bare monoclinic HfO2(-111), surface O atom (bonded to 2 Hf, and to Hf of the adsorbate; 0.1 Å above the adsorbate-free surface's top heavy atom) beside intact adsorbed HfI4, coverage 0.76 per nm²; HSE06 ΔSCF on r2SCAN+rVV10 geometries (remark: its lab check passed, but had no case like this); O 1s core ionization energy (relative to the vacuum level of the surface with no adsorbate, calibrated using one experimental peak) 535.56 eV; O 1s CLS relative to the substrate component 0.08 eV
OH-terminated amorphous SiO₂ (4.1 OH nm⁻²), surface O atom (bonded to Si, and to Si of the adsorbate; 0.4 Å below the adsorbate-free surface's top heavy atom) beside the adsorbed product of the step O-SiH2(NEt2)* → O-SiH2(NHEt)* + CH2=CH2 (earlier: SiH2(NEt2)2 binds at O-H and loses NEt2 as HNEt2), adsorbed at an areal density of 0.69/nm²; HSE06 ΔSCF on r2SCAN+rVV10 geometries (remark: its lab check passed, but had no case like this; one small patch, and a learned potential made the glass; the surface is metastable, as it has a lower form; the product may have lower forms); O 1s core ionization energy (relative to the vacuum level of the surface with no adsorbate, calibrated using one experimental peak) 538.07 eV; O 1s CLS relative to the substrate component -0.10 eV
OH-terminated amorphous Al₂O₃ (7.2 OH nm⁻²), surface O atom (bonded to Al, and to Hf of the adsorbate; level with the adsorbate-free surface's top heavy atom) beside reacted Hf(NEt2)4 (turned into C16H41HfN4 (with H from the slab, on O)), adsorbed at an areal density of 0.45/nm²; HSE06 ΔSCF on r2SCAN+rVV10 geometries (remark: its lab check passed, but had no case like this; one small patch, and a learned potential made the glass; the surface is metastable, as it has a lower form; other products may be lower); O 1s core ionization energy (relative to the vacuum level of the surface with no adsorbate, calibrated using one experimental peak) 534.53 eV; O 1s CLS relative to the substrate component -1.46 eV